bare Ni(111) surface, ordered monolayer of the thiol C12H10S (R-SH → RS* + ½ H2, R = biphenyl-4-yl), 3.85 molecules/nm², 2 per cell by optB88-vdW on rev-vdW-DF2 geometries (remark: not checked against measurements; uncertain by about 0.2 μB) → adsorption-induced change in the spin magnetic moment of the ferromagnetic slab -0.5 μB per molecule